We ran DFT-PBEsol on the orthorhombic Ga1 In4 Sb5 (100) surface (#44) (9.1 Å thick layer) and found that its calculated band gap is 0.67 eV. When bulk Ga0.2In0.8Sb (alloy, F-43m) is measured, the band gap is 0.23 eV (polycrystal, 300 K, electrical and optical).
When tetragonal In1 N3 Y2 (#123) is calculated with HSEsol, the calculated band gap is 1.08 eV.
We ran HSEsol on a sheet of trigonal H1 Si3 (#164) (layer count 2) and found that its calculated band gap is 1.46 eV.
We ran DFT-PBE on the wurtzite germanium carbide (10-10) surface (#186) (11.3 Å thick hydrogen-passivated film) and found that its calculated band gap is 2.58 eV.